Formula, Space group, Functional, Result
triclinic Zn4Cu7Pd, #2, r2SCAN, shortest Cu–Cu distance 2.50 Å; Cu–Zn nearest-neighbor distance 2.55 Å; Pd–Zn nearest-neighbor distance 2.59 Å
rhombohedral InZn8Ca3, #160, r2SCAN, shortest Zn–Zn distance 2.68 Å; Zn–In nearest-neighbor distance 3.12 Å; Ca–Zn nearest-neighbor distance 3.14 Å
trigonal V3AgO8, #164, r2SCAN, V–O nearest-neighbor distance 1.61 Å; Ag–O nearest-neighbor distance 2.54 Å
rhombohedral UHgK2Cl6, #146, r²SCAN+U, U–Cl nearest-neighbor distance 2.64 Å; K–Cl nearest-neighbor distance 3.14 Å; Hg–Cl nearest-neighbor distance 3.63 Å
tetragonal Cs5Br4F, #79, r²SCAN+rVV10, Cs–F nearest-neighbor distance 2.88 Å; Cs–Br nearest-neighbor distance 3.48 Å
monoclinic Zn2RhMg8, #12, r2SCAN, Mg–Rh nearest-neighbor distance 2.66 Å; Mg–Zn nearest-neighbor distance 2.76 Å
monoclinic ZrBiS2, #15, r2SCAN, Zr–S nearest-neighbor distance 2.57 Å; Bi–S nearest-neighbor distance 2.88 Å
HfZrRhCu, Amm2, r2SCAN, Zr–Rh nearest-neighbor distance 2.72 Å; Hf–Rh nearest-neighbor distance 2.74 Å; Rh–Cu nearest-neighbor distance 2.74 Å
triclinic Cu2CrTi3P6O24, #1, r²SCAN+U, P–O nearest-neighbor distance 1.50 Å; Ti–O nearest-neighbor distance 1.88 Å; Cr–O nearest-neighbor distance 1.93 Å; Cu–O nearest-neighbor distance 2.11 Å
tetragonal Au2VTa2, #139, r2SCAN, Ta–V nearest-neighbor distance 2.75 Å; Ta–Au nearest-neighbor distance 2.80 Å
rhombohedral Mn2Na2Cl3F3, #155, r²SCAN+U, Mn–F nearest-neighbor distance 2.17 Å; Na–F nearest-neighbor distance 2.40 Å; Mn–Cl nearest-neighbor distance 2.46 Å
tetragonal InZn4Ag5, #123, r2SCAN, Ag–Zn nearest-neighbor distance 2.71 Å; Ag–In nearest-neighbor distance 2.99 Å